Compound	Symmetry	System	Theory	Remark	Surface formation energy [J/m²]
Ta3Nb2	C2/m	(001) surface, 15.4 Å film	r2SCAN+rVV10	doubtful: it includes the strain energy of another functional's geometry	2.72
CuZr2	I4/mmm	(110) surface, 9.0 Å film	MACE-MPA-0 (machine-learned potential)	-	1.59
cuprostibite (dicopper antimonide)	-	(100) face, 4.0 Å thick layer	DFT-PBEsol	-	0.88
Rb2SiF6	Fm-3m	(110) surface, 6.1 Å film	DFT-PBE	-	0.16
NiPtMo	Imm2	(100) face, 5.4 Å thick layer	PET-OMat-S (machine-learned potential)	-	2.33
PdCo	R$\bar{3}$m	(11$\bar{2}$0) face, 4.0 Å thick layer	MACE-MPA-0 (machine-learned potential)	-	1.76
AlFeMo	I4mm	(100) face, 5.7 Å thick layer	DFT-PBE	doubtful: it includes the strain energy of another functional's geometry	2.84
ordered Sn$_{0.5}$Ge$_{0.5}$O$_2$	Cmmm	(100) face, 9.7 Å thick layer	DFT-PBEsol	-	1.24